DFT results

Formula & Space group & Case & Theory & Remark & Result \\
\hline
Sr3MnN3 & Cmcm & - & r²SCAN & - & constant-volume specific heat (Cv, 298 K) 0.408 kJ/(kg K) \\
LiSb2F7 & Pnma & - & r2SCAN+rVV10 & - & constant-volume specific heat (Cv, 298 K) 0.554 kJ/(kg K) \\
Sc2CrVO6 & R3 & at 600 K & r2SCAN+U & - & 50% thermal conductivity accumulation frequency 105 cm⁻¹; 90% thermal conductivity accumulation frequency 266 cm⁻¹ \\
Ba$_{2}$GeSe$_{2}$S$_{2}$ & #11 & at 300 K & r2SCAN+rVV10 & - & 50% thermal conductivity accumulation frequency 32 cm⁻¹; 90% thermal conductivity accumulation frequency 78 cm⁻¹ \\
chalcopyrite zinc germanium phosphide & #122 & electrons as charge carriers & PBEsol on HSE06 bands with spin–orbit coupling & The power factor isn't converged with the carriers' mesh of wavevectors & conductivity effective mass along a at 300 K 0.46 m_0; c-axis conductivity mass at 300 K 0.30 m_0 \\
Ag2HgSiO4 & Fmm2 & - & r2SCAN with spin–orbit coupling & The undoped crystal's own electrons and holes change the coefficient by 10 μV/K or more up to 10²⁰ per cm³ at 300 K, up to 10²¹ at 600 K and up to 10²¹ at 900 K, and the second set's often at heavier doping and lower temperature too. Those values, of which some even have their sign reversed, hang on the gap, and on giving electrons and holes the same relaxation time. r2SCAN usually makes a gap too narrow. HSE06 gives these bands a gap of 1.09 eV & intrinsic charge-carrier density (n$_{i}$, 300 K) 8.2e+18 cm^-3; intrinsic charge-carrier density (n$_{i}$, 600 K) 3.9e+19 cm^-3; intrinsic charge-carrier density (n$_{i}$, 900 K) 9.1e+19 cm^-3 \\
GaN (gallium nitride) & - & hole carriers & r2SCAN with spin–orbit coupling & - & thermopower S with 1e+18 carriers/cm³ at 900 K 767 μV K⁻¹; thermopower S with 1e+19 carriers/cm³ at 900 K 569 μV K⁻¹; thermopower S with 1e+20 carriers/cm³ at 900 K 372 μV K⁻¹; thermopower S with 1e+21 carriers/cm³ at 900 K 184 μV K⁻¹ \\
AgMg2GaSe4 & I-42m & holes & r2SCAN with spin–orbit coupling & - & maximum S²σ/τ at 300 K 20 ×10¹⁰ W/(m K² s); maximum S²σ/τ at 600 K 30 ×10¹⁰ W/(m K² s); maximum S²σ/τ at 900 K 35 ×10¹⁰ W/(m K² s) \\